Computed values

Calculations on Os incorporated on the Zr sublattice (Os_Zr) in baddeleyite (zirconia) (charge +1, spin 3/2, about C1 symmetry, nucleus: O with 1 Os at 2.03 Å and 3 Zr at 2.19 to 2.35 Å, 2.03 Å from the atom with the most spin) with r²SCAN on HSE06 geometries (remark: in a test radical the isotropic part was over 25% off the all-electron value) yield an isotropic ¹⁷O hyperfine coupling a of -6.40 MHz and an axial ¹⁷O hyperfine coupling b (A∥ = a + 2b) of 2.85 MHz.
Calculations on Zr incorporated on the Hf sublattice paired with La incorporated on the Hf sublattice (Zr_Hf–La_Hf) in monoclinic hafnium oxide (charge +1, spin 1, about C1 symmetry, nucleus: O with 2 Hf at 2.05 to 2.11 Å, 1 O at 2.10 Å and 1 La at 2.34 Å, 3.36 Å from the atom with the most spin) with HSE06 yield an isotropic ¹⁷O hyperfine coupling a of -28.4 MHz, an axial ¹⁷O hyperfine coupling b (A∥ = a + 2b) of -40.7 MHz, a quadrupole coupling eQVzz/h of ¹⁷O of -8.19 MHz, a field-gradient asymmetry η of 0.31, a net spin on the atom (in its Voronoi cell) of 0.490 electrons and a net s spin on the atom (in its PAW sphere) of 0.010 electrons.
With DD-PBE0 on HSE06 geometries, we obtain for Zn incorporated on the Al sublattice paired with Hf incorporated on the Al sublattice (Zn_Al–Hf_Al) in sapphire (alumina) (charge +1, spin 1/2, about C1 symmetry, nucleus: O with 3 Al at 1.84 to 1.94 Å and 1 Zn at 1.91 Å, 3.08 Å from the atom with the most spin) (remark: HSE06, which gave the structure, may spread the hole too far) an isotropic ¹⁷O hyperfine coupling a of -5.31 MHz, an axial ¹⁷O hyperfine coupling b (A∥ = a + 2b) of -10.1 MHz, a quadrupole coupling eQVzz/h of ¹⁷O of 2.27 MHz and a net spin on the atom (in its Voronoi cell) of 0.056 electrons.